a shorted capacitor of tetragonal (P4mm) KNbO3 (001) between Au(001) electrodes, 17 cation planes thick, ending in NbO2, fcc Au strained to fit the film, abrupt single-domain model, at the interface that the polarization points toward by r²SCAN+rVV10 (remark: not checked against measurements) => d(outermost film cations–first electrode plane) 2.89 Å, Δz_buckling (first electrode layer) 0.02 Å, areal charge density σ of the nearer electrode half from Bader analysis -0.80 e/nm², average Bader charge per O atom in the film's outermost O layer -1.20 e, signed distance from the film's outermost cation plane to its outermost oxygen atom (outward positive) 0.10 Å
Al(111)/w-Al0.67Sc0.33N(0001)/Al(111) capacitor in short circuit, 8 cation planes thick, ordered alloy with zigzag chains of the rarer cation, fcc Al strained to fit the film, abrupt single-domain model, with 1/3 N added for each outermost cation at its top interface, polarized toward the top interface, at the interface that the polarization points toward by r²SCAN+rVV10 (remark: not checked against measurements; an electrode reconstructed) => d(outermost film cations–first electrode plane) 2.79 Å, Δz_buckling (first electrode layer) 0.35 Å, areal charge density σ of the nearer electrode half from Bader analysis 5.26 e/nm², average Bader charge per N atom in the film's outermost N layer -2.28 e, signed distance from the film's outermost cation plane to its outermost nitrogen atom (outward positive) 1.87 Å
Pca2_1 Hf0.5Zr0.5O2(111) ferroelectric capacitor with Mo(111) electrodes under short-circuit boundary conditions, 6 cation planes thick, ordered alloy, bcc Mo strained to fit the film, abrupt single-domain model, polarization counted from cubic fluorite, at the interface that the polarization points toward by r²SCAN+rVV10 (remark: not checked against measurements; the electrode is strained by up to 7.2%) => d(outermost film cations–first electrode plane) 2.66 Å, Δz_buckling (first electrode layer) 0.09 Å, areal charge density σ of the nearer electrode half from Bader analysis -0.04 e/nm², average Bader charge per O atom in the film's outermost O layer -1.32 e, signed distance from the film's outermost cation plane to its outermost oxygen atom (outward positive) 0.81 Å
a shorted capacitor of polar (Pca21) HfO2 (001) between O-ended RuO2(100) electrodes, 8 cation planes thick, rutile RuO2 strained to fit the film, abrupt single-domain model, polarization counted from cubic fluorite, at the interface that the polarization points toward by r²SCAN+rVV10 (remark: not checked against measurements; an electrode reconstructed; the film reconstructed here) => d(outermost film cations–first electrode plane) 1.43 Å, Δz_buckling (first electrode layer) 0.73 Å, areal charge density σ of the nearer electrode half from Bader analysis -2.26 e/nm², average Bader charge per O atom in the film's outermost O layer -1.14 e, signed distance from the film's outermost cation plane to its outermost oxygen atom (outward positive) 1.36 Å